Simulation summary

We ran DFT (r2SCAN) on neutral indium on the arsenic site (next to 1 Ca, 3 In and 3 Sr) in Sr2CaIn2As4 (P-1, triclinic) (36-atom host supercell) and found that its computed maximum gap around the Fermi energy is 0.258 eV and its computed gap between the highest occupied and lowest unoccupied levels is 0.258 eV.
We ran HISS on a sheet of Pt4SSe4Te3 (Pm) (1 layer) and found that its computed bandgap energy is 1.01 eV.
When a neutral missing strontium atom in Sr2IrCu3Ga4 (P-4m2, tetragonal) (30-site supercell, all Δμ = 0 relative to the elemental phases) is calculated with DFT (r2SCAN), the ΔEf is 3.44 eV.
We ran DFT (r2SCAN) on Ba2Mg6In (C2/m, monoclinic) and found that its electronic density of states near the Fermi level (within about 0.4 eV) is 0.572 states/eV per atom.
When nickel substituting for rhodium (site 1 of 2) in V5Rh4Pd (P4/mmm, tetragonal) (with 12.5% nickel) is calculated with OFR2, the electronic density of states near the Fermi level (within about 0.4 eV) is 1.035 states/eV per atom.
When VSn2PtS7Te (Cm) is calculated with LAK, the electronic density of states near the Fermi level (within about 0.4 eV) is 0.332 states/eV per atom, the spin polarisation near the Fermi level is 40.47 % and the largest atomic spin magnetic moment is 1.672 μB.
We ran HISS on a (100) film of Fe4Ni5 (about 11 Å thick ({110} on the underlying cubic axes), with Ru for the outermost Fe) and found that its computed bandgap energy is 0.00 eV.
When the (100) surface of Li2SrAsH (Cmcm) (6.3 Å film) is calculated with HISS, the EA is 2.21 eV.
We ran DFT (r2SCAN) on neutral iridium on the scandium site in Sc2IrCrO8 (Cmmm, orthorhombic) (24-atom host supercell) and found that its electronic density of states near the Fermi level (within about 0.4 eV) is 0.325 states/eV per atom, its spin polarisation near the Fermi level is 41.46 %, its total spin moment ms of the cell is 3.991 μB and its largest atomic spin magnetic moment is 1.881 μB.
When a (100) slab of TaIrNiZn (I-4m2, tetragonal) (slab thickness = 7.8 Å) is calculated with PET-OMat-S (machine-learned potential), the surface energy per unit area is 2.20 J/m^2.
We ran r²SCAN+SOC on Cu2SnTe3 (Imm2, orthorhombic) and found that its electronic density of states near the Fermi level (within about 0.2 eV) is 0.090 states/eV per atom.
When a (001) slab of La3FeC3 (Cmcm, orthorhombic) (slab thickness = 13.6 Å) is calculated with HSE03 (remark: doubtful: it includes the strain energy of another functional's geometry), the surface energy per unit area is 0.91 J/m^2.
When hafnium substituting for tantalum in TaW2Mo (P4/mmm, tetragonal) (1 out of 8) is calculated with DFT (r2SCAN), the a-axis length is 3.193 angstrom, the lattice parameter c is 6.414 angstrom, the ⟨dNN⟩ (dopant site, 8-fold coordination) is 2.818 angstrom and the volumetric strain based on volume per atom is 0.456 %.
We ran SOGGA on Pd3Cu (Pm-3m, cubic) and found that its computed bandgap energy is 0.00 eV.
When TaRh2Al (I4/mmm, tetragonal) is calculated with SevenNet-l3i5 (machine-learned potential), the elastic stiffness c44 is 93.86 GPa, the polycrystalline Poisson's ratio ν (Hill average) is 0.342, the longitudinal sound velocity vl (polycrystalline) is 5.298 km/s, the S-wave velocity of the polycrystalline material is 2.596 km/s and the Debye temperature from elastic constants is 351.6 K.
When a (111)-oriented film of CmPd3 (t ≈ 7 Å, Pb replacing the outermost Cm atoms) is calculated with DFT (PBEsol), the electron work function is 4.53 eV.
We ran DFT (r2SCAN) on iron substituting for palladium in a sheet of PdGeS3 (1 out of 4) and found that its computed gap between the highest occupied and lowest unoccupied levels is 0.497 eV.
We ran DFT (r2SCAN) on MoPd6Zn (P4/mmm, tetragonal) and found that its a-axis length is 3.885 angstrom and its lattice parameter c is 7.784 angstrom.
When a (100) slab of CsLi2Sb (Pmmn, orthorhombic) (slab thickness = 14.3 Å) is calculated with DFT-LDA, the computed bandgap energy is 0.92 eV.
We ran r²SCAN+rVV10 on a neutral Te interstitial in Nb2W2STe7 (P3m1) (36-atom cell, from the pure elements) (remark: doubtful: the cell, or its vacuum, may be too small for this result) and found that its ΔEf is 2.03 eV.
We ran r²SCAN-L on ordered Sr0.125Ca0.875 (Fm-3m, cubic) and found that its electronic density of states near the Fermi level (within about 0.4 eV) is 1.178 states/eV per atom.
We ran DFT (r2SCAN) on a neutral I vacancy (6-fold site) in Cs2CuAuI6 (I4/mmm) (30-atom cell, from the pure elements) and found that its ΔEf is 0.90 eV.
When CaAu2GaAl (I-4m2, tetragonal) is calculated with DFT (PBEsol), the bulk modulus B is 85 GPa.
When a neutral Si vacancy (next to 4 Nb, 5 Si and 1 W) in Nb2WMoSi8 (Cmm2) (36-atom cell, from the pure elements) is calculated with SG4 (remark: doubtful: it includes the strain energy of another functional's geometry), the ΔEf is 3.69 eV.
We ran r²SCAN+rVV10 on a (101) slab of La3Cu4P4O2 (I4/mmm, tetragonal) (slab thickness = 3.9 Å) and found that its electronic density of states near the Fermi level (within about 0.2 eV) is 0.232 states/eV per atom.
When Hg substituting for Ga in Mg5GaSn (P4/mmm) (1 in 8) is calculated with hybrid DFT (HSE06) (remark: doubtful), the electronic density of states near the Fermi level (within about 0.4 eV) is 0.233 states/eV per atom.
We ran PET-OMAD-S (machine-learned potential) on Ag2SiSSe2 (Cmc21) and found that its bulk modulus B is 54 GPa.
We ran hybrid DFT (HSE06) on a (100) slab of LaCoN3 (P-1, triclinic) (slab thickness = 12.1 Å) and found that its ionization energy is 3.47 eV.
When ZrAg3S4 (P-43m, cubic) is calculated with rSCAN, the electronic density of states near the Fermi level (within about 0.4 eV) is 0.703 states/eV per atom.
When a (010) slab of CdHg2Se3 (Cc, monoclinic) (slab thickness = 19.5 Å) is calculated with DFT (r2SCAN), the computed bandgap energy is 0.49 eV.
When a (110) slab of TaPdZn2 (P4/mmm, tetragonal) (slab thickness = 6.1 Å) is calculated with MS-PBEl (remark: doubtful: the k-mesh, or the interpolation on it, may be too coarse), the electron work function is 4.34 eV.
When a (11-20) slab of RuB (P-6m2, hexagonal) (slab thickness = 7.1 Å) is calculated with r²SCAN+SOC, the electronic density of states near the Fermi level (within about 0.2 eV) is 0.480 states/eV per atom.